Simulation summary

| compound | system | method | remark | result |
|---|---|---|---|---|
| the reaction SiHCl3* → SiHCl2* + Cl* on Si-terminated Mo3Si(110) precovered with 8.9 Si per nm² | 1.35 nm² cell | rev-vdW-DF2 | this method missed its lab check on clean surfaces' barriers | activation barrier from the adsorbed reactant 0.69 eV; reverse activation barrier from the separately adsorbed products 1.52 eV; energy of the transition state relative to the gas-phase reactant 0.22 eV |
| the reaction Ti(N(CH3)2)2Cl2* → Ti(N(CH3)2)Cl2* + N(CH3)2* on Al-terminated γ-TiAl(110) precovered with 6.6 H per nm² | 1.37 nm² cell | RPBE//rev-vdW-DF2 | the layer rearranges into a lower form than its reference; counts from the reactant's rearranged layer | activation barrier from the adsorbed reactant 0.70 eV |
| CH3NH* → CH3N* + H* on Si-terminated HfSi(210) (b < c < a) | - | rev-vdW-DF2 | this method missed its lab check | activation barrier from the adsorbed reactant 0.77 eV |
| reaction Ni(EtCp)2* → Ni(EtCp)* + (EtCp)* on Ni/Si-terminated NiSi(111) precovered with 2.6 N(CH3)2 per nm² | 1.54 nm² cell | optB88-vdW//rev-vdW-DF2 | the same calculation in rev-vdW-DF2 missed its lab check on clean surfaces' barriers; a lower path may have been missed; only an estimate, as no saddle converged | activation barrier from the adsorbed reactant 1.40 eV |
| dissociation of adsorbed CH3CH2OH into adsorbed CH2CH2OH and H on CH2CHCHCH2-precovered Mo(110) (1.8 CH2CHCHCH2 per nm²) | 1.12 nm² cell | rev-vdW-DF2 | this method missed its lab check on clean surfaces' barriers; the layer has a lower arrangement that the search missed | activation barrier from the adsorbed reactant 0.77 eV; reverse activation barrier from the separately adsorbed products 1.33 eV; energy of the transition state less that on the clean surface, both relative to the gas 0.24 eV |
| bond cleavage in HCHO* to yield HCO* and H* on Ru(0001) with an acetylacetonate adlayer of 2.5 ligands nm⁻² | 1.59 nm² cell, acac: acetylacetonate | rev-vdW-DF2 | this method missed its lab check on clean surfaces' barriers | activation barrier from the adsorbed reactant 0.39 eV |
| CHCHCHCHCCH(a) → CHCHCHCH(a) + CHC(a), HfN(100), Hf/N termination | - | rev-vdW-DF2 | this method missed its lab check; a much lower path may exist | activation barrier from the adsorbed reactant 1.33 eV |
| CH3CH(CH3)OH* → CH3CH(CH2)OH* + H* on Rh(111) already carrying 9.9 × 10¹⁴ F adatoms/cm² | 1.01 nm² cell | r2SCAN+rVV10//rev-vdW-DF2 | the same calculation in rev-vdW-DF2 missed its lab check on clean surfaces' barriers; the slab's lower magnetic state isn't used | activation barrier from the adsorbed reactant 0.78 eV; energy of the transition state less that on the clean surface, both relative to the gas -0.69 eV |